Within r²SCAN-D4//ωB97X-D3(BJ), gaseous MoCp(CO)3 (name: tricarbonyl(cyclopentadienyl)molybdenum) is found to have a vertical ionization potential of 7.80 eV and an ionization energy (adiabatic) of 7.47 eV.

thermal ALD of RuSi with RuCl₄ as the first precursor and Si₂H₆ as the co-reactant on the Ru/Si-terminated (110) face of CsCl-structured RuSi (doses: 10 Pa for 2 s then 100 Pa for 10 s, with 5 s purges) was studied in a mean-field microkinetic model on optB88-vdW//rev-vdW-DF2 (worse than guessing on published processes) (remark: this model missed its lab check; growth from the precursor alone may be false; some by-products' volatility is assumed; self-limited growth, off the film's composition; the amount may depend on the film's assumed reach), where its net number of Ru atoms deposited per unit area per cycle at 300 °C equals 13 atoms/nm² and its net number of Si atoms deposited per unit area per cycle at 300 °C equals 20 atoms/nm².

Within DFT (PBEsol), the band of the bend of OH bonded to Si (mixed with the motion of the slab's own bonds; Si-O stretch of OH bonded to Si; 2 modes per cell) at the reacting site before the step O-H* + Hf(NEtMe)4 → O-Hf(NEtMe)3* + HNEtMe on Q³ α-cristobalite SiO₂(101) surface (4.9 SiOH nm⁻²) (cell covering 1.6 square nanometres) (remark: not checked against measurements) is found to have an integrated IR absorption intensity per cell, polarised along the surface normal of 11 km/mol.

Within r²SCAN+rVV10, the hydroxylated (1̄11) surface of monoclinic HfO₂ (2.3 μ1-OH and 2.3 bridging OH per nm²) with 0.8 HCl per nm² adsorbed (simulation cell with a 1.31 nm² cross-section parallel to the surface) is found to have a valence band edge of the slab, referenced to the vacuum level of -6.91 eV and a LUMO level of the slab relative to vacuum of -2.39 eV.

Within r²SCAN+rVV10//rev-vdW-DF2, NH-covered Mo(321) (1.11 nm² of surface per periodic cell) (remark: the surface itself rearranges; a forced packing, past saturation) is found to have an E_form per adsorbate (mean, 21.6 nm⁻², reference states NH₃(g), H₂(g)) of 0.05 eV.

Within r²SCAN+rVV10, the etch step *RhBr2 + *Br → RhBr3(g) (the Rh is an adatom, and takes Br from the terrace) on Rh(111) at a terrace loading of 1.0 Br/nm² (simulation cell with a 0.99 nm² cross-section parallel to the surface) (remark: r2SCAN+rVV10's magnetism here may be an artefact) is found to have a Bader charge of the reacting Br atom at the transition state of -0.34 e.

Within harmonic transition-state theory on RPBE//rev-vdW-DF2, the reaction of adsorbed Ti(C₂H₅)(CH₃)Cl₂ with adsorbed H to give adsorbed Ti(CH₃)Cl₂ and adsorbed C₂H₆ on Al-terminated γ-TiAl(110) (remark: a much lower path may exist) is found to have a log10 of the forward rate constant in s⁻¹ at 200 °C, per site at unit coverages of 1.2, a log10 of the forward rate constant in s⁻¹ at 300 °C, per site at unit coverages of 3.4 and a log10 of the forward rate constant in s⁻¹ at 400 °C, per site at unit coverages of 4.9.

Within non-spin-polarized r²SCAN+rVV10//rev-vdW-DF2, Ti(CH₂)(CH₃)* → Ti(CH₃)* + CH₂* on Al₃Ti(110) (remark: the same calculation in rev-vdW-DF2 missed its lab check; these minima needn't be the lowest) is found to have a forward reaction barrier relative to the local minimum directly before the TS of 0.547 eV and a reverse barrier from the local minimum just after the transition state of 0.005 eV.

vacant O site near the boundary between non-crystalline Al₂O₃ and non-crystalline InGaZnO₄ (a-InGaZnO₄ side, 3.9 Å from interface 2, local coordination 3 Ga + 1 Zn, Fermi level at the valence band maximum of a-InGaZnO₄, O₂ molecule reference) was studied in HSE06 hybrid DFT (remark: one site in one model; an unsure charge correction; not checked against measurements), where its formation energy (q = +1) equals 1.34 eV.

An O atom (bonded to 1 In and 2 Ga; 3.30 Å from the defect) at an O vacancy holding one H (charge +1; as H on metal; the missing O was bonded to 3 In and 1 Ga; nearest metals In at 2.2 Å, Ga at 2.3 Å, In at 2.3 Å, In at 2.7 Å and Ga at 3.6 Å) in amorphous InGaZnO₄ (a-InGaZnO₄) was studied in r2SCAN meta-GGA (remark: such values missed their lab check; a learned potential made the glass), where its C_Q (e²qQ/h) of ¹⁷O equals 4.89 MHz and its quadrupolar asymmetry parameter η_Q equals 0.61.

an N dangling bond (backed by two Si) with added H near the interface of Si3N4 on Si(001) (4.1 Å into the amorphous Si3N4 from interface 2) was studied in r2SCAN meta-GGA (remark: one site in one model; a lower structure may be missing; not checked against measurements), where its binding energy (positive if bound) relative to interstitial H 4.3 Å into the amorphous Si3N4 (Fermi level at the VBM of Si) equals 1.51 eV, its binding energy (positive if bound) relative to interstitial H 4.3 Å into the amorphous Si3N4 (Fermi level at mid-gap of Si) equals 1.51 eV and its binding energy (positive if bound) relative to interstitial H 4.3 Å into the amorphous Si3N4 (Fermi level at the CBM of Si) equals 1.39 eV.

The reaction (O)2GaEt* + H2O → (O)2Ga(OH)* + C2H6 (co-reactant's ligand exchange; following O-H* + GaEt3 → O-GaEt2* + C2H6 and then O-H* + O-GaEt2* → (O)2GaEt* + C2H6; the grafted Ga is bonded to two O and two OH of the surface) on hydroxylated β-Ga₂O₃(010) with a terminal-OH coverage of 5.8 per nm² and a bridging-OH coverage of 5.8 per nm² (cell cross-section 1.37 nm² parallel to the surface) was studied in transition-state theory on RPBE//r²SCAN+rVV10 (remark: r2SCAN+rVV10 missed its lab check on barriers; a higher saddle may lie on the way; the barrier may be largely the molecule's release from another site), where its log10 of the surface reaction rate constant in s⁻¹, starting from the adsorbed state, at 400 °C equals 2.1.

CO adsorbed on the Si-terminated (101̄1) surface of hexagonal MoSi₂ was studied in optB88-vdW//rev-vdW-DF2 (remark: the same calculation in rev-vdW-DF2 missed its lab check on binding energies), where its harmonic free energy of adsorption at 10 Pa and 200 °C equals -0.17 eV, its harmonic free energy of adsorption at 10 Pa and 300 °C equals 0.06 eV and its harmonic free energy of adsorption at 10 Pa and 400 °C equals 0.29 eV.

interstitial O in amorphous In-Ga-Zn oxide (In:Ga:Zn = 1:2:1) (at a site where it rests at charge 0 as a peroxide ion, with O bonded to Zn at 2.00 Å, Zn at 2.03 Å, Zn at 2.14 Å, and O bonded to Ga at 2.03 Å) was studied in HSE06 (relaxed in HSE06) (remark: a learned potential made the glass; not checked against measurements, and a related check on crystals missed; one site in one model), where its effective electron–electron correlation energy U equals -1.38 eV.

a regular Si-Si bond near the interface of SiO2 on Si(001) under 1.5% biaxial compression (1.6 Å inside Si, measured from interface 1, 1 O + 3 Si bonded) was studied in HISS (remark: one site in one model; shallow levels aren't counted), where its charge state stable for all Fermi levels in the Si band gap equals 0.00 e.

Within transition-state theory on r²SCAN+rVV10, the reaction Ru(dmbd)(CO)3 → Ru(dmbd)(CO)2* + CO* (Ru(dmbd)(CO)3 = tricarbonyl(2,3-dimethylbutadiene)ruthenium) at a full inhibitor layer of acetic acid (bound by AcOH → C2H3O2* + ½ H2; 5.6 per nm²), less one molecule per cell, on clean TiN(100) (1.78 nm² supercell, gas pressure 10 Pa) (remark: not checked against measurements; no saddle was found; the products lie above the transition state; with estimated vibrations) is found to have a log10 of the forward turnover frequency in s⁻¹ at 250 °C, neglecting the reverse reaction of -2.9.

Within CCSD(T)//ωB97X-D3(BJ), the silyl-transfer reaction SiHCl₃ + SiH₄ → SiH₃SiHCl₂ + HCl in the gas phase (remark: not checked against measurements) is found to have an enthalpy of the singlet transition state relative to the separated reactants at 298 K of 261.2 kJ mol⁻¹.

the surface dissociation step SiClF₂* + * → SiClF* + F* on Co/Si-terminated CoSi(100) was studied in rev-vdW-DF2 (remark: not checked against measurements), where its reaction energy E_rxn, non-interacting separate adsorbates equals 0.58 eV.

Within harmonic transition-state theory on r²SCAN+rVV10//rev-vdW-DF2, Cl–H bond scission of HCl* to Cl* + H* over the Al/Ir termination of IrAl(110) (remark: the same calculation in rev-vdW-DF2 missed its lab check on barriers; the saddle is mainly another motion than the bond's breaking) is found to have a base-10 logarithm of the forward reaction rate constant in s⁻¹ at 200 °C of 12.1, a base-10 logarithm of the forward reaction rate constant in s⁻¹ at 300 °C of 12.1, a base-10 logarithm of the forward reaction rate constant in s⁻¹ at 400 °C of 12.1, a log10(k_rev/s⁻¹) at 300 °C, per site at unit coverages of -1.0 and a log10 of the reaction probability per gas-surface collision at 300 °C of -0.1.

Within r²SCAN-D4//PBE0-D3(BJ), the gas-phase reaction Mo(thd)3 + NH3 → Mo(NH2)(thd)2 + Hthd (thd: 2,2,6,6-tetramethyl-3,5-heptanedionato) (remark: not checked against measurements) is found to have a ΔH(298 K) of reaction of 170.7 kJ mol⁻¹.

Within HSE06 on r²SCAN+rVV10 geometries, Ce-doped tetragonal Hf₀.₅Zr₀.₅O₂ (P42/nmc) with 6.25% of the cation sites substituted (epitaxially strained to the (111) plane of the polar phase at +1% biaxial strain, in its own lowest-energy orientation, single Hf₁₅Zr₁₅Ce₂O₆₄ SQS) (remark: not checked against measurements) is found to have a HOMO offset relative to the polar Pca2_1 film, with levels aligned at the anions of -0.20 eV and a CBM relative to the polar Pca21 film's CBM, anion-aligned of 0.10 eV.

fluorinated wurtzite ZnO(0001), with 5.6 bridging F per nm², after adsorbing 3.7 HF per nm² (1.08 nm² cell) was studied in r²SCAN+rVV10 (remark: a rebuilt layer, which a real surface needn't reach; the polar slab has an unscreened field), where its ⟨q_Bader⟩, added H, CN_O = 1 equals 0.58 e and its mean bonded H-O interatomic distance, added H attached to 1 O equals 0.962 angstrom.

The reaction CuI* + Cl* → Cu vacancy + CuClI(g) at a top Cu atom (originally bonded to 4 Cl) on (001) surface of CuCl₂ (simulation cell with a 1.67 nm² cross-section parallel to the surface) was studied in RPBE//r²SCAN+rVV10 (remark: not checked against measurements; a lower magnetic state may exist; its electronic state is in doubt), where its ΔE_des of the etch product equals 0.89 eV.

Within rev-vdW-DF2, a supported Pd_4 cluster on hydroxylated α-Al₂O₃(0001) at a bridging-OH density of 15.3 nm⁻² (no chemical reaction with the support) (remark: the same calculation in r2SCAN+rVV10 missed its lab check; may include a change of the surface itself; a much lower form may have been missed; the flat form may be barely stable, or a saddle) is found to have an energy of the heaped or upright form less the flat-lying form of -2.46 eV.